SCAN run on cubic HfTiAl4 in F-43m, cubic finished: density of states within about 0.2 eV of the Fermi level = 0.343 states/eV per atom
WC run on Ca2LaLu in P4mm finished: density of states within about 0.2 eV of the Fermi level = 1.326 states/eV per atom, mean Fermi velocity = 1.577 10⁵ m/s
HSE06 hybrid DFT run on cubic TiCo2Si in Fm-3m, cubic finished: density of states within about 0.2 eV of the Fermi level = 0.127 states/eV per atom, spin polarisation near the Fermi level = 100 %, largest spin moment on one atom = 1.389 μB
HSE06 hybrid DFT run on tetragonal In in I4/mmm, tetragonal finished: density of states within about 0.2 eV of the Fermi level = 0.374 states/eV per atom, mean Fermi velocity = 17.48 10⁵ m/s
r2SCAN+SOC run on hexagonal ZnV4GaC2 in P-6m2, hexagonal, fixed MgV4GaC2 cell finished: density of states within about 0.2 eV of the Fermi level = 0.541 states/eV per atom
MS-PBEl run on orthorhombic Ag2CuSn in Imm2, orthorhombic finished: density of states within about 0.2 eV of the Fermi level = 0.245 states/eV per atom, mean Fermi velocity = 9.529 10⁵ m/s
DFT (PBEsol) run on tetragonal CaScS2 in P4/mmm, tetragonal, fixed CaYS2 cell finished: density of states within about 0.2 eV of the Fermi level = 0.394 states/eV per atom, mean Fermi velocity = 5.711 10⁵ m/s, Drude plasma energy (mean over directions) = 4.206 eV, Drude plasma energy (in the basal plane) = 4.251 eV, Drude plasma energy (along c) = 4.115 eV, resistivity times mean free path, ρλ (mean over directions) = 17.01 10⁻¹⁶ Ω m²
HSE12s run on rhombohedral Y2VIr3 in R-3m, rhombohedral finished: density of states within about 0.2 eV of the Fermi level = 0.457 states/eV per atom
WC run on rhombohedral BaCaPtGa in R3m, rhombohedral finished: density of states within about 0.2 eV of the Fermi level = 0.916 states/eV per atom
MGGAC run on tetragonal CaMgAu2 in P4/mmm, tetragonal finished: density of states within about 0.2 eV of the Fermi level = 0.379 states/eV per atom, mean Fermi velocity = 8.603 10⁵ m/s
DFT-LDA run on orthorhombic Pb3Si in Pmma, orthorhombic finished: density of states within about 0.2 eV of the Fermi level = 0.189 states/eV per atom
AM05 run on hexagonal NbMoCN in P-6m2, hexagonal finished: density of states within about 0.2 eV of the Fermi level = 0.322 states/eV per atom
r2SCAN+SOC run on B2 NiMn in Pm-3m, cubic finished: density of states within about 0.2 eV of the Fermi level = 0.537 states/eV per atom, largest spin moment on one atom = 3.854 μB, largest orbital moment on one atom, in size = 0.047 μB
DFT (PBEsol) run on tetragonal LaSc4 in I4/mmm, tetragonal, +1.2% uniaxial strain parallel to [001] finished: density of states within about 0.2 eV of the Fermi level = 1.869 states/eV per atom
rev-vdW-DF2 run on tetragonal ZrSi2Ge in I4/mmm, tetragonal, fixed ZrGa2Ge cell finished: density of states within about 0.2 eV of the Fermi level = 0.549 states/eV per atom, mean Fermi velocity = 5.689 10⁵ m/s
HSE06 hybrid DFT run on eta-AuSn4 in Ccce, -0.8% uniaxial strain along [001] finished: density of states within about 0.2 eV of the Fermi level = 0.380 states/eV per atom, energy relative to the unstrained cell = 0.485 meV/atom, uniaxial stress, positive in tension = -0.588 GPa
DFT-LDA run on orthorhombic OsIr3 in Cmmm, orthorhombic finished: density of states within about 0.2 eV of the Fermi level = 0.812 states/eV per atom, mean Fermi velocity = 6.886 10⁵ m/s
optB88-vdW run on SnGe3 in R3m, +1% biaxial strain in the (0001) plane, other dimensions held finished: density of states within about 0.2 eV of the Fermi level = 0.097 states/eV per atom, energy relative to the unstrained cell = 2.226 meV/atom, mean in-plane stress, positive in tension = 1.187 GPa
r2SCAN meta-GGA run on tetragonal Ge2N2O in I4/mmm, tetragonal finished: density of states within about 0.2 eV of the Fermi level = 0.090 states/eV per atom
r2SCAN meta-GGA run on B20 PtAl finished: density of states within about 0.2 eV of the Fermi level = 0.199 states/eV per atom
DFT-LDA run on TaRh2 in Cmmm finished: density of states within about 0.2 eV of the Fermi level = 0.508 states/eV per atom
WC run on cubic ErPtP in F-43m, cubic finished: density of states within about 0.2 eV of the Fermi level = 5.538 states/eV per atom, mean Fermi velocity = 0.359 10⁵ m/s, spin polarisation near the Fermi level = -95.65 %, largest spin moment on one atom = 2.654 μB
DFT (PBEsol) run on Nb3MoRu2 in P4/mmm (remark: doubtful) finished: density of states within about 0.2 eV of the Fermi level = 0.773 states/eV per atom
DFT-LDA run on tetragonal ScAuAg in I4mm, tetragonal, +2% uniaxial strain parallel to [110] finished: density of states within about 0.2 eV of the Fermi level = 0.369 states/eV per atom, mean Fermi velocity = 5.443 10⁵ m/s, energy relative to the unstrained cell = 4.284 meV/atom, uniaxial stress, positive in tension = 3.988 GPa
r2SCAN meta-GGA run on tetragonal Sr2Mg2SiGe in P4mm, tetragonal, -2.25% strain along the [110] axis, no transverse cell relaxation finished: density of states within about 0.2 eV of the Fermi level = 0.046 states/eV per atom, energy relative to the unstrained cell = 4.103 meV/atom, uniaxial stress, positive in tension = -2.318 GPa
DFT (PBEsol) run on MgCu2SnOSe3 in Cm finished: density of states within about 0.2 eV of the Fermi level = 0.086 states/eV per atom, shear modulus (Hill average) = 19.80 GPa, Young's modulus (Hill average) = 54.24 GPa, Poisson's ratio (Hill average) = 0.369, longitudinal speed of sound in a polycrystal = 4.216 km/s, transverse speed of sound in a polycrystal = 1.919 km/s
TM run on tetragonal ZrNi2Si2 in I4/mmm, tetragonal, +2.4% biaxial strain parallel to (001), zero out-of-plane strain finished: density of states within about 0.2 eV of the Fermi level = 0.568 states/eV per atom, energy relative to the unstrained cell = 17.37 meV/atom, mean in-plane stress, positive in tension = 8.655 GPa
TM run on tetragonal Sc2BiO2 in I4/mmm, tetragonal finished: density of states within about 0.2 eV of the Fermi level = 0.114 states/eV per atom
DFT (PBEsol) run on TaPd2 in Cmcm, +1.6% biaxial strain in the (001) plane finished: density of states within about 0.2 eV of the Fermi level = 0.792 states/eV per atom, energy relative to the unstrained cell = 9.999 meV/atom, mean in-plane stress, positive in tension = 5.470 GPa
DFT-LDA run on ZnPtSn in F-43m finished: density of states within about 0.2 eV of the Fermi level = 0.370 states/eV per atom, mean Fermi velocity = 11.12 10⁵ m/s, shear modulus (Hill average) = 24.07 GPa, Young's modulus (Hill average) = 68.07 GPa, elastic constant C11 = 156.4 GPa, elastic constant C12 = 120.1 GPa
rVV10 run on monoclinic OsTlOCl4 in C2/m, monoclinic, +2% biaxial strain parallel to (100) finished: density of states within about 0.2 eV of the Fermi level = 0.608 states/eV per atom, energy relative to the unstrained cell = 8.376 meV/atom, mean in-plane stress, positive in tension = 2.843 GPa
r2SCAN meta-GGA run on In4BP2As3 in R3m finished: density of states within about 0.2 eV of the Fermi level = 0.035 states/eV per atom